Calculated properties

[PBEsol] Mg1 O4 Y2 [Cmce, orthorhombic]: effective mass of electrons = 1.11 m0
[rVV10] C₅H₅NO₃S [P2₁/c, monoclinic], at 2 GPa: effective mass of electrons = 1.92 m0